[r2SCAN+rVV10] Q³ α-cristobalite SiO2(101) surface (4.9 SiOH nm⁻²), band of the antisymmetric Si-O stretch of O bonded to two Si (one mode per cell) at the reacting site before the step O-SiMe3* + Si2Cl6 → O-Si(SiCl3)Cl2* + SiMe3Cl (earlier: SiMe3(NMe2) binds at O-H and loses NMe2 as HNMe2; SiCl3 = trichlorosilyl), 1.6 nm² per periodic cell (remark: such values missed their lab check in r2SCAN+rVV10): harm. freq. = 1085 cm⁻¹, harmonic frequency with H replaced by D = 1085 cm⁻¹
[r2SCAN ΔSCF on r2SCAN+rVV10 geometries] bare NiSi (010) substrate (Pnma axes, b < a, c), C atom (bonded to O and Ni, and to Ni of the surface; one of 2 alike) of intact adsorbed Ni(CO)4, adsorbed at an areal density of 0.89/nm² (remark: its lab check passed, but had no case like this; the thin slab distorts; the surface is metastable, as it has a lower form; partly dissociated, with a bond stretched by over 18%; at best metastable, as a reacted form is lower): C 1s core-level binding energy relative to EF (calibrated against one experimental peak) = 286.03 eV
[RPBE//r2SCAN+rVV10] clean Sc2O3(111) surface of the bixbyite phase, reaction Sc(CF3COO)2* + CF3COOH(g) → Sc(CF3COO)3* + H* (on O) at a top Sc atom (originally bonded to 5 O), 1.67 nm² slab cell (remark: not checked against measurements; a state may be metastable): ligand uptake energy (negative = exothermic) = -1.05 eV
[r2SCAN+rVV10] β-Si3N4(10-10) with surface densities of 4.5 nm⁻² for NH2 and 4.5 nm⁻² for NH, band of the antisymmetric N-H stretch of hydrogen-bonded NH2 bonded to Si (6 modes per cell) at the reacting site before the step N-H* + HfCl4 → N-HfCl3* + HCl, 1.3 nm² per periodic cell (remark: such values missed their lab check in r2SCAN+rVV10): mean harmonic wavenumber weighted by IR intensity = 3532 cm⁻¹, harmonic frequency with H replaced by D = 2597 cm⁻¹
[r2SCAN] cubic AlPt (P213, cubic), isolated 0.73 nm thick (100) slab, 6-atomic-layer slab, both surfaces Al/Pt-terminated and cut 0.92 Å above the next Al/Pt layer, ordered Cl adlayer on the top surface at 4.2 atoms/nm²: z(Cl) − z(highest film atom) = 1.93 Å, shortest Cl–Al adsorbate–substrate distance = 2.19 Å
[r2SCAN+rVV10//rev-vdW-DF2] elementary step CH3OH* + * → CH2OH* + H* on Ir(100) (remark: the same calculation in rev-vdW-DF2 missed its lab check): Ea from the adsorbed reactant = 0.48 eV, apparent activation barrier, referenced to the gas-phase reactant = -0.45 eV
[rev-vdW-DF2] CCHCH2CHC + O → CCHCHCHC + OH reaction with all species adsorbed on Pt(111): r(C···H) of the scissile bond in the transition structure = 1.21 Å, length of the forming H-O bond in the transition state = 1.50 Å, abs(ν_imag) at the TS, rigid slab = 528 cm⁻¹, total net Bader charge of the adsorbed species in the TS geometry = -0.76 e, ZPE correction to the forward barrier = -0.12 eV
[PBEsol on HSE06 geometries] hexagonal gallium(III) nitride, Re_Ga, charge +2, spin 1, about C3v symmetry, nucleus: Ga with 4 N at 1.92 to 2.02 Å, 3.25 Å from the atom with the most spin, mean of 6 alike (remark: the isotropic part lacks core polarization): isotropic hf interaction constant a of ⁶⁹Ga = 47.1 MHz, dipolar hyperfine coupling T(⁶⁹Ga) (A∥ = A_iso + 2T) = 3.64 MHz
[r2SCAN + Landauer transport] Al at the Σ3 (111)[1-10] symmetric tilt grain boundary in bcc W, substituting for W, 2.87 solute atoms per nm² (remark: this method missed its lab check on pure metals' clean boundaries; the functionals differ widely on the added resistance; may not be converged): solute-induced increase in specific grain boundary resistance = 0.4 fΩ m², specific resistance = 1.87 fΩ m², average electron reflection coefficient = 61.3 %, conductance per area from the Landauer formula = 0.3270 ×10¹⁵ S/m²
[harmonic transition-state theory on r2SCAN+rVV10//rev-vdW-DF2] reaction Ru(C2H5)Cp(CO)2* → Ru(C2H5)(CO)2* + (Cp)* on Ru(10-15) precovered with 8.9 O per nm², slab cell with a surface area of 1.69 nm² (remark: the same calculation in rev-vdW-DF2 missed its lab check on clean surfaces' barriers; the layer has a lower arrangement that the search missed; the layer rearranges into a higher form than its reference, and a lower one may exist; the search may have missed a lower arrangement of the layer; DFT didn't follow the whole path; may be too fast, as any rise to the separated fragments isn't counted): log10 of the reactive sticking coefficient at 300 °C, neglecting site blocking by the layer = -1.8
[r2SCAN+rVV10] amorphous TeO2, reaction Te-O + NH3 → Te-NH2 + H-O of one molecule with one Te-O bond, at one 1.84 Å bond picked for a low transition state, with the attacked Te bonded to 4 O, and the leaving O to 1 Te, at the transition state (remark: a learned potential made the glass; the attacked bond doesn't fully break): imaginary vibrational frequency with the remaining glass atoms frozen = 1173 cm⁻¹, d(Te–O) between the attacked and leaving atoms = 1.95 Å, distance from the molecule-derived N to the attacked Te site = 2.12 Å, distance between the attacking molecule's nitrogen and the transferring hydrogen = 1.29 Å, internuclear distance r from the migrating H to the leaving-group O = 1.21 Å
[HSE06] Al vacancy in the interfacial region of pseudomorphic Al0.25Ga0.75N on GaN(0001), d = 1.6 Å from interface 1 into Al0.25Ga0.75N, the Ga face (0001) of GaN against Al0.25Ga0.75N, 4-fold N coordination (remark: one site in one model; a broken-symmetry spin state; this method missed its lab check): spacing of the (q/q−1) and (q+1/q) charge transition levels, U_eff = ε(q/q−1) − ε(q+1/q), at q = 0 = 0.71 eV
[r2SCAN] HZO (HfZrO4) (Pc, monoclinic), Mg_Hf–H_i pair, total magnetic moment 1 μB for q = -2 and 0 μB for q = -3 (remark: one charge is never the lowest (negative U); the pair isn't bound at some charges; from an extrapolated curve; such values missed their lab check): Franck–Condon relaxation energy in charge state -3 after a vertical transition from charge state -2 = 2.79 eV
[PBEsol ΔSCF on HSE06 geometries] Hf0.5Zr0.5O2 (orthorhombic, (100) orientation) on SiO2 (amorphous), O atom (bonded to 2 Si at 1.61 to 1.62 Å with an angle of 132°; 2.2 Å from the defect's centre; 5.7 Å into the amorphous SiO2 from the other interface) at an O vacancy (charge 0; 5.8 Å into the amorphous SiO2 from the interface) in a stack (remark: atoms' shifts narrowly missed their lab check; one small model of the interface; the alloy is an ordered stand-in): O 1s BE shift vs. the same atom without the defect = -0.11 eV, initial-state contribution to the O 1s core-level shift relative to the same atom without the defect = 0.07 eV, screening part of the defect-induced O 1s core-level shift (same atom, with vs. without the defect) = -0.18 eV
[r2SCAN+rVV10] Ge(111)–Cl (one Cl per surface Ge) after uptake of 2.4 O per nm², removal of one surface atom as GeCl(g), 1.25 nm² slab cell (remark: not checked against measurements; a rebuilt layer, which a real surface needn't reach; an upper bound): ΔE_removal at the most favorable site found, with any ligands drawn from the surface = 3.06 eV
[r2SCAN] tetragonal niobium phosphide (NbP) (I41md, tetragonal), isolated 1.09 nm thick (112) slab, 10-atomic-layer slab with inequivalent surfaces, ordered H overlayer adsorbed on the Nb-terminated top at a coverage of 3.4 atoms nm⁻², current in the [1-10] direction at 300 K (remark: not checked against measurements; magnetic here, unlike the bulk, perhaps spuriously; functionals differ widely on its moments): ballistic conductance normalised to width = 2.74 G₀/nm, ballistic electrical conductance divided by cross-section area = 0.194 ×10¹⁵ S/m², per-area ballistic conductance ratio (G/A)/(G/A)_bulk = 2.93, relative conductivity σ/σ_bulk (constant-τ approximation, same τ for both) = 1.16, G↑/(G↑ + G↓) in the ballistic limit (↑ = majority spin) = 58 %, ballistic conductance relative to the clean film along the same crystal direction = 1.12
[PW6B95-D3(BJ)//ωB97X-D3(BJ)] pre-reactive complex for the protonolysis reaction MoH3Cl + H2 → MoH4 + HCl in the gas phase, S = 1 (remark: not checked against measurements): H − H(separated reactants) at 298 K = -41.8 kJ mol⁻¹
[r2SCAN molecular dynamics] amorphous HfO2 with 6.7 OH per nm², then with OH replaced by F at 6.7 per nm², recoil ejection of HfF4 from the surface, 11.78 eV outward normal kick, whole HfF4 moiety with shared ligands, anchored by 2 Hf-O and 3 F-Hf bonds, Hf 1.90 Å below the highest atom, 1.19 nm² cell, 0 K, 1 trajectory (remark: may be off, as the trajectory didn't conserve energy well; a learned potential made the glass): maximum restoring force on HfF4 = 6.70 eV/Å, outward z-displacement of HfF4 at the point of maximum force = 0.57 Å, off-normal angle of the HfF4 trajectory as it gets clear of the surface = 50 °, lateral center-of-mass kinetic energy of HfF4 upon detachment from the surface = 0.60 eV, kinetic energy of HfF4 in its center-of-mass frame as it clears the surface = 1.08 eV, kinetic energy of the substrate when the HfF4 group clears the surface = 1.52 eV
[RPBE] trigonal Al3Pd2 (P-3m1, trigonal), C at a vacancy of Pd near Pd on Al's site, on one Al 2d site (remark: not checked against measurements; a lower pair with a displaced host atom isn't counted): relative formation energy of C (most stable site = 0) under extreme Pd-rich conditions, at which a native defect forms at no energy cost = 0.88 eV, relative formation energy of C (most stable site = 0) under extreme Al-rich conditions, at which a native defect forms at no energy cost = 2.30 eV, E_f − E_f,min for C sites at mid-range chemical potentials = 1.57 eV
[ωB97M-V//ωB97X-D3(BJ)] gas-phase ligand exchange Ru(Me-amd)2(CO)2 + BCl3 → Ru(Me-amd)Cl(CO)2 + BCl2N(C(CH3)(NCH3))(CH3), Me-amd: N,N'-dimethylacetamidinate (remark: not checked against measurements): ΔHTS (298 K, singlet, step 1 of 2, vs. separated reactants) = -79.1 kJ mol⁻¹
[r2SCAN] additional Pt atom in F-doped silica glass (SiOF) with 7% F, q = -1, midgap Fermi level, mean over the most stable site in each supercell (remark: not checked against measurements; the glass is a bond-switching model): E_sol vs. bulk Pt = 5.29 eV, solution energy relative to an isolated Pt atom = -0.37 eV
[RPBE//rev-vdW-DF2] surface decomposition of AlI3* to AlI2* + I* on the Al termination of NiAl(100) (remark: this method puts whole depositions too far uphill; an adsorbate has partly split): reaction energy E_rxn, non-interacting separate adsorbates = -0.39 eV
[r2SCAN ΔSCF on r2SCAN+rVV10 geometries] Ta(110) (clean surface), surface Ta atom (bonded to 2 H and 10 Ta; level with the adsorbate-free surface's top heavy atom; one of 2 alike) beside reacted AsH3 (split into As (on Ta) and 3 × H (on Ta)), adsorbed at an areal density of 0.81/nm² (remark: its lab check passed, but had no case like this; other products may be lower): Ta 4f7/2 core-level binding energy relative to EF (calibrated against one experimental peak) = 22.03 eV, ΔEB(Ta 4f7/2) relative to the substrate line = 0.47 eV, Ta 4f7/2 BE shift from the substrate line (initial-state part only) = 0.54 eV, core-hole screening contribution to the Ta 4f7/2 BE shift relative to the substrate signal = -0.07 eV
[r2SCAN+rVV10] uncovered Co(0001) surface, reaction AlMe2(OiPr) → AlMe(OiPr)* + Me* (dissociative adsorption), in-plane supercell area 0.84 nm² (remark: the saddle covers only a later part of the step): transition-state interatomic distance of the Al–C bond broken in the reaction = 2.74 Å, lower limit of the transition-state imaginary frequency = 48 cm⁻¹